Simulation summary

AM05 predicts that MgHfTiO5 (Amm2) (remark: doubtful) has an effective mass of electrons of 2.92 mₑ.
r²SCAN predicts that Hf2N2O (C2/c) has an effective mass of electrons of 0.77 mₑ.
r²SCAN gives CsRbGe$_2$Cl$_6$ (Pm, No. 6) (uniaxial [100] strain of +1.6%) an effective mass of electrons of 1.52 mₑ.
PBE predicts that Mg$_2$CdZnO$_4$ (R3m, No. 160) has an effective mass of electrons of 0.24 mₑ.
PBEsol predicts that Pb$_3$MgSnS$_5$ (I4mm, No. 107) has an effective mass of electrons of 0.23 mₑ.
LDA predicts that Mg$_4$CBr$_4$ (I4/mmm, No. 139) has an effective mass of electrons of 0.12 mₑ.
GLLB-SC predicts that TiRuO$_3$ (R3c, No. 161) (under 7.5 GPa) has an effective mass of electrons of 1.72 mₑ.
PBEsol predicts that In8SnSiO16 (P-1) (at 6 GPa) has an effective mass of electrons of 0.21 mₑ.